1. LaYSi$_{2}$O$_{7}$ (C2): PBEsol average of the 6 shortest interatomic distances from the La site 2.417 Å
2. Si$_{5}$Ge$_{2}$Sn$_{3}$ (R3m), at p = 3 GPa: LDA (remark: doubtful) electronic DOS in a window of about ±0.2 eV centered on the Fermi energy 0.111 states/eV per atom
3. A15 Nb3Al (Pm-3n): revPBE electronic DOS in a window of about ±0.2 eV centered on the Fermi energy 1.458 states/eV per atom
4. SnSi$_{3}$O$_{8}$ (C2): rigid-ion Morse (force field) lowest zone-center optical phonon frequency (negative if imaginary) 87.36 cm^-1